Computed values

| Compound | Functional | r(Pb-N), leaving ligand, reactant geometry [Å] | Total Wiberg-Mayer bond order to the leaving ligand | Relaxed stretching force constant of the bond being broken [N/m] | net charge on the dissociating ligand in the undissociated reactant from Bader analysis [e] | Electronic dissociation energy with fragments kept at their geometries in the reactant [kJ mol⁻¹] |
|---|---|---|---|---|---|---|
| gas-phase reaction Pb(NEt2)4 → Pb(NEt2)3 + NEt2 | PBE0-D3(BJ) | 2.160 | 0.73 | 180 | -0.43 | 174 |